r2SCAN meta-GGA predicts that BaCuTeF [P4/nmm] has a formation energy per atom of -2.14 eV per atom.
r2SCAN meta-GGA gives CaBeSi [P4/nmm] a formation energy per atom of -0.35 eV per atom.
r2SCAN+U predicts that FeSc₃O₆ [C2/c] has a formation energy per atom of -3.36 eV per atom.
r2SCAN+rVV10 predicts that NbMoMn₃P₅ [Pmc2₁] (nonmagnetic calculation) has a formation energy per atom of -0.58 eV per atom.
r2SCAN+rVV10 gives ScTaF₈ [P2₁] a formation energy per atom of -3.80 eV per atom.
r2SCAN meta-GGA gives Mg₃ZrO₅ [C2/m] a formation energy per atom of -3.08 eV per atom.
r2SCAN+rVV10 predicts that As₂TeS₂ [C2] has a formation energy per atom of -0.11 eV per atom.
r2SCAN meta-GGA predicts that Mg2AlNbO6 [R3] has a formation energy per atom of -3.04 eV per atom.
r2SCAN meta-GGA predicts that HfRu₅Cu₂ [P3] (nonmagnetic calculation) has a formation energy per atom of -0.07 eV per atom.
r2SCAN meta-GGA gives Mg₃Ta₂N₄ [Cm] a formation energy per atom of -1.17 eV per atom.
r2SCAN meta-GGA predicts that GeS2 [P42/nmc] has a formation energy per atom of -0.36 eV per atom. In the lab, GeS2 (phase not stated) shows a formation enthalpy of -125.4 kJ/mol (298 K).
r2SCAN+rVV10 gives MgZn₂Be₂Te₅ [Pc] a formation energy per atom of -0.58 eV per atom.
r2SCAN+rVV10 gives ZrSnF₆ [C2/m] (nonmagnetic calculation) a formation energy per atom of -3.47 eV per atom.
r2SCAN+rVV10 gives Zn₃O₂(CO₃) [P2₁] a formation energy per atom of -1.59 eV per atom.
DFT (PBEsol) predicts that Tl₂Hg₃Te₄ [C2/c] has a formation energy per atom of -0.17 eV per atom.
r2SCAN meta-GGA gives TiNbMnNi [F-43m] a formation energy per atom of -0.11 eV per atom.
r2SCAN meta-GGA predicts that Ba₃Zn₃Bi₄ [P6₃/mmc] (nonmagnetic calculation) has a formation energy per atom of -0.62 eV per atom.
r2SCAN meta-GGA predicts that WMo3N6 [P-62m] has a formation energy per atom of -0.51 eV per atom.
r2SCAN+rVV10 gives Ag2ZnSn [P4/mmm] a formation energy per atom of 0.08 eV per atom.
r2SCANh predicts that Zn₂W₃O₈ [P2₁3] has a formation energy per atom of -1.90 eV per atom.
r2SCAN+U gives BaLaFeMoO₆ [Amm2] a formation energy per atom of -2.70 eV per atom.
r2SCAN meta-GGA predicts that GdAlO2 [Pmn21] has a formation energy per atom of -3.00 eV per atom.
r2SCAN meta-GGA predicts that Bi2Mn2O7 [Fd-3m] has a formation energy per atom of -1.65 eV per atom.
r2SCAN+rVV10 predicts that NiAlSb [P-3m1] has a formation energy per atom of -0.41 eV per atom.
r2SCAN+U gives NiPtGeO₅ [Cc] a formation energy per atom of -1.25 eV per atom.
r2SCAN+rVV10 predicts that Pb₂TiO₄ [P4₂/mbc] has a formation energy per atom of -2.19 eV per atom.
r2SCAN+rVV10 predicts that Ni₂Zr(CN₂)N₂ [C2/m] has a formation energy per atom of -0.24 eV per atom.
r2SCAN+rVV10 gives Ag₂MgO₂ [P-1] a formation energy per atom of -1.25 eV per atom.
r2SCAN meta-GGA gives lithium triborate [P2₁] a formation energy per atom of -2.51 eV per atom. Experiment gives LiB3O5 (orthorhombic, Pna21) a formation enthalpy of -2335.9 kJ/mol (298 K).
r2SCAN+rVV10 gives HfTi₂O₆ [P2₁/c] a formation energy per atom of -3.52 eV per atom.
r2SCAN meta-GGA predicts that Cu₃Zn₂O₅ [C2] has a formation energy per atom of -1.08 eV per atom.
r2SCAN meta-GGA gives Mg₄HfN₄ [Pbam] a formation energy per atom of -0.97 eV per atom.